As on O's site in monoclinic HfO2 [P21/c] (on the O site with 3 Hf neighbours at a mean 2.08 Å, net spin 0 μB at charge +1 and 1 μB at charge 0) was studied in DD-r2SCAN (remark: it has rearranged away from the named sites; a lower electronic state was found; one charge is never the lowest (negative U); from an extrapolated curve; such barriers missed their lab check, and real ones can be far lower), where its Eb,n (classical, CC diagram, q = +1 before capture) equals 0.14 eV. A divacancy (V2) in diamond cubic Si [Fd3̄m, #227] (total magnetization (μB): 1 for q = -1, 0 for q = -2) was studied in HISS (remark: the spin is unsure; may be a broken-symmetry spin state; the carrier changes its orbital on the way; from an extrapolated curve; such barriers missed their lab check, and real ones can be far lower), where its classical activation energy for hole capture at charge -2, from the CC diagram equals 1.66 eV. Within DD-r2SCAN, interstitial Fe in beta-Si₃N₄ (total magnetization (μB): 3 for q = +1, 2 for q = 0) (remark: such barriers missed their lab check, and real ones can be far lower) is found to have an Eb,n (classical, CC diagram, q = +1 before capture) of 0.43 eV and a Marcus barrier for electron capture in charge state +1 of 0.36 eV. Within r2SCAN, a C substitutional on O in alpha-quartz SiO₂ [P3₂21, #154] (spin magnetic moments of 1 and 2 μB in charge states +1 and 0, respectively, metastable in charge state 0) (remark: one charge is never the lowest (negative U); one vibration describes it poorly; such barriers missed their lab check, and real ones can be far lower) is found to have a classical activation energy for hole capture at charge 0, from the CC diagram of 1.16 eV.